LiTaRuGe (No. 216) / PBEsol / B0 191 GPa
NbRhCoZn (No. 119), at 20 GPa / BEEF-vdW / V/N 13 A^3/atom
Ti3W2 (R-3m) / HSE06 / frequency of the lowest Γ-point optical mode (negative values denote imaginary frequencies) 117.3 cm-1
chalcopyrite CuBTe₂ / PBEsol / D_calc 6.464 g/cc / mean NN distance 2.346 Å / unit cell dimension a 5.631 Å / c 10.68 Å / mean bond length between the Te site and its 2 nearest neighbours 2.290 Å
Zn2Cd3SSe4 (Imm2) / vdW-DF2 / theoretical electronic band gap 0.3 eV
GaAl₄P₂As₃ (No. 119) / r2SCAN / frequency of the lowest Γ-point optical mode (negative values denote imaginary frequencies) 78.53 cm-1 / mean electronic dielectric constant ε∞ 8.279 / n_avg (long-wavelength limit, mean over directions) 2.877
CdLaLuSiO₆ (No. 146), on the lattice of MgLaLuSiO6 / PBEsol / static dielectric constant κ 17
Pb₂MgSn₂S₅ (No. 166) / HSE06 / theoretical direct gap Eg,dir 0.609 eV